First-principles data

## amorphous oxide of In and Zn in the atomic ratio 1:1, O atom (bonded to 2 In and 2 Zn; 3.95 Å from the defect) at an O vacancy (charge +2; the missing O was bonded to 3 In and 1 Zn; nearest metals In at 2.0 Å, Zn at 2.2 Å, In at 2.4 Å, In at 2.5 Å and In at 3.5 Å)
DFT-r2SCAN results
remark: such values missed their lab check; a learned potential made the glass
C_Q (e²qQ/h) of ¹⁷O: 3.40 MHz
quadrupolar asymmetry: 0.74

## clean Al(111) surface, gain peak (mostly the symmetric C-H stretch of CH3 bonded to Si) in the infrared difference spectrum (after less before, reacting groups only, field normal to the surface, 20 cm-1 line width) of the step SiMe3* → SiMe2* + Me* (earlier: SiMe3(NMe2) dissociates at its bond to NMe2), 1.1 nm² surface cell
r2SCAN+rVV10 results
remark: such values missed their lab check in r2SCAN+rVV10; the product may have lower forms
vibrational frequency in the harmonic approximation: 2986 cm^-1

## amorphous In-Ga-Zn oxide (In:Ga:Zn = 1:3:2), O atom (bonded to 2 Ga and 1 Zn; 3.23 Å from the defect) at an O vacancy with one H 3.6 Å away (charge -1; as H on metal; the missing O was bonded to 1 Ga and 3 Zn; the metals nearest to the vacant site are Zn at 1.2 Å, Ga at 1.6 Å, Zn at 2.4 Å, Ga at 3.0 Å and Ga at 3.5 Å)
HSE06 on r2SCAN geometries results
remark: such values missed their lab check; a learned potential made the glass; metals trap two of the electrons, and in HSE06 such forms are almost never as stable as charge +1; the sign means little, as η is near 1
C_Q (e²qQ/h) of ¹⁷O: -5.64 MHz

## C5H5N adsorbed on bare IrO2(110), adsorbed without dissociation, 0.83/nm²
rev-vdW-DF2 results
remark: the thin slab distorts
length of the shortest adsorbate-to-surface N-Ir bond: 2.07 Å

## one Br atom on freestanding O-doped porous graphene (one C₆ ring removed, O substituting for the 6 rim atoms)
RPBE-D3(0) on r2SCAN+rVV10 geometries results
remark: r2SCAN+rVV10 missed the one such barrier measured; partly strain, at r2SCAN+rVV10's lattice constant
ΔETS (permeation, pristine-sheet adatom reference): 1.47 eV

## amorphous oxide of In and Zn in the atomic ratio 1:3, O atom (bonded to 3 In; to 3 In and 1 Zn without the defect; 1.98 Å from the defect) at interstitial H (charge -1; as a hydroxyl; nearest metals In at 2.4 Å, In at 2.5 Å, Zn at 2.6 Å, Zn at 2.8 Å and In at 3.0 Å)
HSE06 on r2SCAN geometries results
remark: such values missed their lab check; a learned potential made the glass; it may ionize in a larger cell; metals trap two of the electrons, and in HSE06 such forms are almost never as stable as charge +1; the sign means little, as η is near 1
C_Q (e²qQ/h) of ¹⁷O: 4.18 MHz

## hydrogenated amorphous silicon, with 10% H (modelled as H12Si108), reaction Si-Si + CH3OH → Si-OCH3 + H-Si of one molecule with one Si-Si bond, at one 2.36 Å bond picked as typical, with the attacked Si bonded to 4 Si, and the leaving Si to 4 Si at angles of 88°, 102° and 111° to the bond
PBE0-D3(BJ) on r2SCAN+rVV10 geometries results
remark: not checked against measurements; a learned potential made the glass; some cells of the glass have a lower form
pre-reactive complex energy relative to the separated reactants (free molecule and empty glass): -0.12 eV

## α-cristobalite SiO2(101) slab terminated by 4.9 single Si–OH groups per nm² of surface, etch step (*CH2)Si(CH3)3 + H2O(g) → *CH3 + Si(CH3)3(OH)(g) (H2O breaking the last Si-C back bond), cell area 1.63 nm²
HSE06-D3(BJ)//r2SCAN+rVV10 with a ωB97M-V cluster correction results
remark: r2SCAN+rVV10 missed its lab check on barriers
forward barrier from the adsorbed state: 2.22 eV
ΔETS vs. isolated reactants: 1.60 eV
ΔE‡_rev (adsorbed products → TS): 2.96 eV

## am-Al2O3 with a surface OH concentration of 7.2 per nm², surface Al atom (bonded to 4 O, and to O of the adsorbate; 1.8 Å below the adsorbate-free surface's top heavy atom) beside intact adsorbed BuPO3H2, at a coverage of 0.45/nm²
r2SCAN ΔSCF on r2SCAN+rVV10 geometries results
remark: its lab check passed, but had no case like this; one small patch, and a learned potential made the glass; the surface is metastable, as it has a lower form; its calibration, in a metal, may not carry over
Al 2p3/2 BE (vs. E_vac of the adsorbate-free surface, one-point calibration to experiment): 79.84 eV

## H/Si(110) at a coverage of one H on every top-layer Si atom, etch step (*Si)(*SiH)2SiH + H2O(g) + NH3(g) → (*Si)(*SiH)2Si(OH) + H2(g) + NH3(g) (H2O replacing H, with NH3 as the proton's relay), cell area 1.25 nm²
r2SCAN+rVV10 results
newly formed Si–O bond distance in the product state: 1.66 Å

## gaseous YCl2(NHMe), name: dichloro(methylamido)yttrium
G0W0@ωB97X-D3(BJ)//ωB97X-D3(BJ) results
remark: not checked against measurements
vertical ionization energy from occupied level 13 (counted from the HOMO, degenerate levels as one): 26.6 eV
vertical ionization energy from occupied level 14 (counted from the HOMO, degenerate levels as one): 33.2 eV

## F-terminated wurtzite ZnO(10-10) with 11.9 F/nm², ligand transfer F* + Sn(CH3)4 → CH3* + SnF(CH3)3, which hands CH3 to a top Zn atom (originally bonded to 4 F and 1 O), 1.34 nm² supercell
rev-vdW-DF2//r2SCAN+rVV10 results
remark: r2SCAN+rVV10 missed its lab check on barriers; the surface is metastable, as it has a lower form
activation energy Ea, referenced to the adsorbed state: 0.77 eV
ΔETS (relative to the separated reactants): 0.40 eV
barrier for the reverse step, starting from the adsorbed products: 0.80 eV